Calculated properties

We ran PBE0-D3(BJ)//ωB97X-D3(BJ) on gaseous ZrPh(OMe)3 (name: trimethoxo(phenyl)zirconium) (remark: not checked against measurements) and found that its ionisation energy (vertical) is 8.39 eV and its adiabatic IP (cation undergoes rearrangement) is 7.57 eV.
We ran optB86b-vdW on r2SCAN geometries on Ca migration by the vacancy mechanism in Ru2Al3 in I4/mmm (on Al's site, paired with a vacancy of Al) (remark: not checked against measurements; an upper bound; activation energies built on it missed their lab check) and found that its migration energy in the (001) plane is 1.51 eV, its upper bound on the 3D migration barrier is 3.63 eV and its maximum saddle-point energy of the dopant-moving jumps, with the lowest dopant–vacancy pair as zero is 0.31 eV.
We ran r²SCAN on a Ga dangling bond (backed by two As and one O) with added NH2 near the interface of Al2O3 on cation-terminated In0.5Ga0.5As(001) (0.3 Å deep in In₀.₅Ga₀.₅As, measured from interface 2, its cation-terminated (001) bottom face adjoining Al₂O₃) (remark: one site in one model; shallow levels aren't counted; a lower structure may be missing; the passivant also bonds to other atoms) and found that its q (E_VBM ≤ EF ≤ E_CBM, In₀.₅Ga₀.₅As) is 0.00 e.
When gaseous Pt(CO)3(PH3) (name: tricarbonyl(phosphine)platinum) is calculated with binary-encounter-Bethe (BEB) theory on G0W0 levels//ωB97X-D3(BJ) (remark: not checked against measurements), the total electron impact ionisation cross-section at 70 eV is 20.6 Å², the total electron impact ionisation cross-section at 100 eV is 20.4 Å², the total electron impact ionisation cross-section at 200 eV is 16.7 Å², the total electron impact ionisation cross-section at 500 eV is 10.0 Å² and the total electron impact ionisation cross-section at 1000 eV is 6.16 Å².
When an O atom (bonded to 3 In at 2.02 to 2.05 Å; 3.1 Å from the defect's centre; 3.0 Å into the amorphous In2O3 from the interface) at an In vacancy with added 3 H (charge +2; 3.5 Å into the amorphous In2O3 from the interface) in a stack of amorphous HfO2 on amorphous In2O3 is calculated with HSE06 ΔSCF (remark: atoms' shifts narrowly missed their lab check; one small model of the interface; includes a wider rearrangement of the stack), the O 1s core-level shift relative to the same atom in the defect-free structure is -0.23 eV.
We ran RPBE//r2SCAN+rVV10 on the etch step *GaCl + HCl(g) → *GaCl-Cl + H (on 1 As), where Cl is shared with Ga (HCl splitting its H-Cl bond; once the site has reacted with 1 HCl) on bare GaAs(110) (1.35 nm² cell) (remark: not checked against measurements; a barrierless path may exist; a higher saddle may lie on the way; a lower path may exist; the molecule first splits at other atoms; the saddle covers only a later part of the step) and found that its kinetic barrier from the starting point of the reaction pathway is 0.78 eV and its relative TS energy (separated reactants = 0) is 0.17 eV.
When a Cd-on-Rh substitution (CdRh) in rhodium aluminide in Pm3̄m, No. 221 (Δμi ≤ 0 and vacancy E_f ≥ 0 as the only bounds on the rich limits, no limits from other compounds) is calculated with optB86b-vdW on r2SCAN geometries (remark: not checked against measurements; may not be converged with the cell's size), the solution energy of Cd under Rh-rich conditions, relative to bulk Cd is 3.59 eV and the solution energy of Cd under Al-rich conditions, relative to bulk Cd is 1.85 eV.
When a defect pair of a Sc-on-Hf substitution and an Al-on-Hf substitution (ScHf–AlHf) in hafnium oxide in Pca2₁, No. 29 (charge -1, spin 1/2, about C1 symmetry, nucleus: Hf with 7 O at 2.06 to 2.33 Å, 3.61 Å from the atom with the most spin) is calculated with DD-PBE0 on HSE06 geometries (remark: this charge is never the stable one; the electron may be partly the host's own), the Voronoi spin population of the atom is -0.001 electrons.
We ran PBE0-D3(BJ)/SMD//B3LYP-D4 on the aqueous cleavage of the Si-Si bond of Si(OH)F-Si on an edge of a ten-atom cage cut from silicon and capped with H, as on a (100) face (a cluster model of silicon) by acid hydrolysis with H3O⁺ (3 further explicit waters, etchant at 1 mol/L, a second alternative to the lowest path found, direct path with no adduct) (remark: this method missed its lab check; probably too high, as the hydronium must stay beside the bond) and found that its activation free energy at 25 °C (largest rise from the reactants or any earlier minimum) is 127.3 kJ mol⁻¹.
When Al on Ga's site with added H near the interface of amorphous SiO2 on β-Ga2O3(-201) (2.5 Å into β-Ga₂O₃ from interface 1) is calculated with r²SCAN (remark: one site in one model; includes a wider rearrangement of the stack; not checked against measurements), the binding energy (positive if bound) relative to a free H atom (Fermi level at the VBM of β-Ga2O3) is 4.34 eV.
We ran r2SCAN-D4//ωB97X-D3(BJ) on the gas-phase dissociative ionization e⁻ + PhNMe2 → Ph + NMe2⁺ (rearranged) + 2 e⁻ (parent molecule: N,N-dimethylaniline) and found that its thermochemical onset at 0 K is 9.64 eV.
When an F atom (in C4F6; bonded to C, and to Ti of the surface; F-C 1.32 Å, F-surface Ti 2.55 Å) of reacted hexafluorobutadiene (rearranged) on clean anatase TiO₂(101) (adsorbed at an areal density of 0.86/nm²) is calculated with HSE06 ΔSCF on r2SCAN+rVV10 geometries (remark: its lab check passed, but had no case like this; other products may be lower), the binding energy Eb of the fluorine 1s level with respect to the vacuum level of the surface without adsorbates (calibrated to one measured line) is 694.43 eV.